cubic Pb₂AlTaO₆ (Fm3̄m) (at 1.5 GPa) was studied in r²SCAN, where its calculated minimum direct energy gap equals 3.215 eV. triclinic TeS (P1) was studied in r²SCAN (remark: doubtful: it relaxed to a cell whose proportions differ from the given one's by over 8%), where its calculated minimum direct energy gap equals 1.406 eV. Within PBEsol0, HfZr4S3Se7 (P3m1) is found to have a calculated minimum direct energy gap of 2.244 eV. When unstrained TiO2 (anatase, I41/amd) is measured, the smallest direct gap is 3.5 eV. Within DD-r2SCANH, anatase TiO2 (I41/amd) (+4.5% shear strain between [001] and [100]) is found to have a calculated minimum direct energy gap of 4.298 eV. trigonal Na₆OTe₂ (P3̄m1) was studied in HSE, where its calculated minimum direct energy gap equals 2.403 eV. trigonal Al₃BN₃P (P3m1) was studied in DFT-LDA, where its calculated minimum direct energy gap equals 1.632 eV. Within HSE, rhombohedral TlO₃Cl (R3m) is found to have a calculated minimum direct energy gap of 5.665 eV. monoclinic ZrSnS₂Se₂ (Pm) was studied in B1WC (remark: doubtful: the step to a band edge, which was taken from another method's bands, may not hold here), where its calculated minimum direct energy gap equals 1.123 eV. Within HSE, triclinic KB₃S₅ (P1) (+1.2% uniaxial strain along [010]) is found to have a calculated minimum direct energy gap of 3.635 eV, an E(ε) − E(0) of 1.226 meV per atom and a tension-positive uniaxial stress of 1.505 GPa. orthorhombic K₃Na₆As₂P (Immm) (-1.5% biaxial strain in the (010) plane) was studied in DFT-LDA, where its calculated minimum direct energy gap equals 0.534 eV. Within r²SCAN, Sc3InN4 (P4/mmm) is found to have a calculated minimum direct energy gap of 0.731 eV. Within GGA-PBEsol, RbBaHgAs (F-43m) is found to have a calculated minimum direct energy gap of 0.937 eV. Within EV93, cubic Mg₃ZnO₄ (P4̄3m) (at 8 GPa) is found to have a calculated minimum direct energy gap of 3.472 eV. trigonal Cs₃Cl₂Br (P3̄m1) was studied in WC, where its calculated minimum direct energy gap equals 4.589 eV. tetragonal AgMgSbO₄ (I4̄) was studied in PBEsol+D3(BJ), where its calculated minimum direct energy gap equals 1.061 eV. rhombohedral KN₃ (potassium azide) (R3̄m) (+6.75% shear strain between [1-100] and [11-20]) was studied in HSE, where its calculated minimum direct energy gap equals 5.675 eV. Within GAM, MgZnSn2Sb4 (I-4) (at 4.5 GPa) is found to have a calculated minimum direct energy gap of 0.289 eV. Within HSE, orthorhombic Cu₂MgGeS₂Te₂ (Fmm2) is found to have a calculated minimum direct energy gap of 1.105 eV. Cs2Sn2BrCl5 (Cm) was studied in HSE, where its calculated minimum direct energy gap equals 3.542 eV. In the lab, unstrained LaPO4 (P21/c) shows a band gap of 8.7 eV. Within GGA-PBEsol, tetragonal LaPO₄ (lanthanum phosphate) (I4₁/a) (on the lattice of LaAsO4) (remark: doubtful: two programs disagree under PBEsol) is found to have a calculated minimum direct energy gap of 3.986 eV. In experiments on MgSe (zinc blende, F-43m) at ambient pressure, the band gap is 4.05 eV (300 K). tetragonal MgSe (magnesium selenide) (P4₂/mnm) (at 3 GPa) was studied in MS2, where its calculated minimum direct energy gap equals 3.538 eV. Rb2NaIrO6 (Fm-3m) was studied in HSE, where its calculated minimum direct energy gap equals 1.348 eV and its median ħω of optical transitions equals 2.993 eV. Within HSEsol, cubic LiAgTe (F4̄3m) is found to have a calculated minimum direct energy gap of 1.575 eV. tetragonal Ra₂SrHf₂O₇ (I4/mmm) (on the lattice of Ba2SrHf2O7) was studied in HLE16, where its calculated minimum direct energy gap equals 4.144 eV.